First-principles data

Crystal	Symmetry	Case	Theory	Remark	Result
4H-SiC	P63mc	B on Si's site next to Cl on C's site, 4H polytype, charge +1, spin 1/2, on the hexagonal site of C and the quasi-cubic site of Si, about C1 symmetry, nucleus: Si with 4 C at 1.89 to 1.91 Å and 1 Si at 2.64 Å, 2.64 Å from the atom with the most spin	PBEsol on HSE06 geometries	-	net spin on the atom (in its Voronoi cell) 0.048 electrons
monoclinic hafnium(IV) oxide	P2_1/c	Cu in an interstitial position paired with a substitutional Lu impurity at the Hf site, charge +1, spin 1/2, about C1 symmetry, nucleus: Lu with 7 O at 2.14 to 2.32 Å, part of the defect, 2.99 Å from the atom with the most spin	HSE06	-	net spin on the atom (in its Voronoi cell) -0.002 electrons; net d spin on the atom (in its PAW sphere) -0.002 electrons
monoclinic ZrO2	P21/c	Rh on Zr's site, charge -2, spin 1/2, about C1 symmetry, nucleus: Zr with 7 O at 1.98 to 2.27 Å, 3.26 Å from the atom with the most spin	HSE06	this charge is never the stable one	net spin on the atom (in its Voronoi cell) 0.002 electrons; net d spin on the atom (in its PAW sphere) 0.002 electrons
hexagonal lanthanum sesquioxide	P-3m1	H in an interstitial position paired with a substitutional Zr impurity at the La site, charge +1, spin 1/2, about C1 symmetry, nucleus: La with 7 O at 2.33 to 2.94 Å and 1 H at 2.71 Å, 2.71 Å from the atom with the most spin	HSE06	this charge is never the stable one	net spin on the atom (in its Voronoi cell) 0.031 electrons; net s spin on the atom (in its PAW sphere) 0.001 electrons; net p spin on the atom (in its PAW sphere) 0.003 electrons; net d spin on the atom (in its PAW sphere) 0.014 electrons; net f spin on the atom (in its PAW sphere) 0.005 electrons
elemental silicon-I	-	Cr in an interstitial position paired with substitutional Au, charge -1, spin 2, about Cs symmetry, nucleus: Cr with 9 Si at 2.48 to 2.80 Å and 1 Au at 2.59 Å, part of the defect and with the most spin	PBEsol on HSE06 geometries	not a gapped ground state in this method; sensitive to the k-mesh	net spin on the atom (in its Voronoi cell) 2.670 electrons